DFT results

| Compound | System | Theory | Remark | Result |
|---|---|---|---|---|
| methyl-functionalized amorphous SiO2 (model of SiOCH) with 2.8 Si-CH3/nm² and 1.4 OH/nm² | SiH3Cl adsorbed, 1.45 nm² periodic slab model | r²SCAN+rVV10 | one patch of a glass that a learned potential made; the slab may have a lower form | change in the cell's dipole moment on adsorption (positive if its positive end points outward) -0.08 e Å; zero-point correction to the adsorption energy 0.03 eV; harmonic entropy of adsorption (250 °C, 1 bar) -134 J/(mol K) |
| W(110) (clean surface) | ethanethiol adsorbed, 1.13 nm² periodic slab model | r²SCAN+rVV10 | - | change in the cell's dipole moment on adsorption (positive if its positive end points outward) 0.62 e Å; change in work function on adsorption -1.00 eV; zero-point correction to the adsorption energy 0.04 eV; harmonic entropy of adsorption (250 °C, 1 bar) -177 J/(mol K) |
| Cu(111) (clean surface) | bis(cyclopentadienyl)ruthenium adsorbed, 0.88 nm² periodic slab model | r²SCAN+rVV10 | - | change in the cell's dipole moment on adsorption (positive if its positive end points outward) 0.49 e Å; change in work function on adsorption -1.00 eV; zero-point correction to the adsorption energy 0.00 eV; harmonic entropy of adsorption (250 °C, 1 bar) -151 J/(mol K) |
| hydroxylated monoclinic ZrO2(-111), with 4.5 bridging OH per nm², carrying the product of O-H* + MoO2Cl2 → O-MoO2Cl* + HCl | H2 adsorbed, 1.33 nm² periodic slab model | r²SCAN+rVV10 | the precursor's own reaction is doubtful | change in the cell's dipole moment on adsorption (positive if its positive end points outward) 0.04 e Å; zero-point correction to the adsorption energy 0.10 eV; harmonic entropy of adsorption (250 °C, 1 bar) -95 J/(mol K) |
| a-Si3N4 with 4.3 NH2/nm² and 4.3 NH/nm² | (cyclopentadienyl)tris(dimethylamido)hafnium adsorbed, 1.16 nm² periodic slab model | r²SCAN+rVV10 | a lower, reacted state exists; one patch of a glass that a learned potential made; the slab has a lower form | change in the cell's dipole moment on adsorption (positive if its positive end points outward) 0.01 e Å; zero-point correction to the adsorption energy 0.05 eV |
| clean TiN (100) facet | H2 adsorbed, 1.16 nm² periodic slab model | r²SCAN+rVV10 | - | change in the cell's dipole moment on adsorption (positive if its positive end points outward) 0.06 e Å; change in work function on adsorption -0.11 eV; zero-point correction to the adsorption energy 0.10 eV; harmonic entropy of adsorption (250 °C, 1 bar) -97 J/(mol K) |
| amorphous HfO2 with 6.7 OH per nm² | H2O adsorbed on a full inhibitor layer of (dimethylamino)trimethylsilane (bound by SiMe3(NMe2) + H* → SiC3H9* + C2H7N; 2.5 per nm²), 1.19 nm² cell | r²SCAN+rVV10 | one patch of a glass that a learned potential made | change in the cell's dipole moment on adsorption (positive if its positive end points outward) -0.01 e Å; zero-point correction to the adsorption energy 0.11 eV; harmonic entropy of adsorption (250 °C, 1 bar) -153 J/(mol K) |
| Ru(0001) (clean surface) | (cyclopentadienyl)trimethoxohafnium adsorbed, 1.01 nm² periodic slab model | r²SCAN+rVV10 | - | change in the cell's dipole moment on adsorption (positive if its positive end points outward) 0.73 e Å; change in work function on adsorption -1.32 eV; zero-point correction to the adsorption energy 0.04 eV; harmonic entropy of adsorption (250 °C, 1 bar) -288 J/(mol K) |
| silicon (100)-(2×1) surface in which every dimer carries one OH group and one hydrogen atom (OH always on the same side of the row) | Mo(CO)6 adsorbed, 1.18 nm² periodic slab model | r²SCAN+rVV10 | - | change in the cell's dipole moment on adsorption (positive if its positive end points outward) 0.00 e Å; zero-point correction to the adsorption energy 0.02 eV; harmonic entropy of adsorption (250 °C, 1 bar) -173 J/(mol K) |
| a-Ta2O5 with an OH site density of 4.7 sites/nm² | pyridine adsorbed, 1.27 nm² periodic slab model | r²SCAN+rVV10 | one patch of a glass that a learned potential made; the slab has a lower form | change in the cell's dipole moment on adsorption (positive if its positive end points outward) 0.19 e Å; zero-point correction to the adsorption energy 0.06 eV; harmonic entropy of adsorption (250 °C, 1 bar) -169 J/(mol K) |
| a-Al2O3 with an OH site density of 7.2 sites/nm² | SnCl4 adsorbed, 1.11 nm² periodic slab model | r²SCAN+rVV10 | one patch of a glass that a learned potential made; the slab has a lower form | change in the cell's dipole moment on adsorption (positive if its positive end points outward) -0.64 e Å; zero-point correction to the adsorption energy 0.05 eV; harmonic entropy of adsorption (250 °C, 1 bar) -187 J/(mol K) |
| bare C54-TiSi2(001) slab | butanal adsorbed, 1.57 nm² periodic slab model | r²SCAN+rVV10 | the adsorbed molecule has a nearly broken bond; the slab has a lower form | change in the cell's dipole moment on adsorption (positive if its positive end points outward) 0.16 e Å; change in work function on adsorption -0.20 eV; zero-point correction to the adsorption energy 0.05 eV; harmonic entropy of adsorption (250 °C, 1 bar) -203 J/(mol K) |
| Mo(110) (clean surface) | (diethylamino)trimethylsilane adsorbed, 1.12 nm² periodic slab model | r²SCAN+rVV10 | - | change in the cell's dipole moment on adsorption (positive if its positive end points outward) 0.88 e Å; change in work function on adsorption -1.45 eV; zero-point correction to the adsorption energy -0.05 eV; harmonic entropy of adsorption (250 °C, 1 bar) -209 J/(mol K) |
| bare Pt(111) | bis(cyclopentadienyl)dimethylhafnium adsorbed, 1.07 nm² cell | r²SCAN+rVV10 | a lower, reacted state exists; its electronic state is in doubt | change in the cell's dipole moment on adsorption (positive if its positive end points outward) 1.29 e Å; change in work function on adsorption -2.20 eV; zero-point correction to the adsorption energy 0.10 eV; harmonic entropy of adsorption (250 °C, 1 bar) -227 J/(mol K) |
| wurtzite CoO(0001) with 5.7 bridging OH per nm² (a model of cobalt's native oxide) | butanethiol adsorbed, 1.40 nm² cell | r²SCAN+rVV10 | includes a rearrangement of the surface | change in the cell's dipole moment on adsorption (positive if its positive end points outward) 0.17 e Å; zero-point correction to the adsorption energy 0.01 eV; harmonic entropy of adsorption (250 °C, 1 bar) -179 J/(mol K) |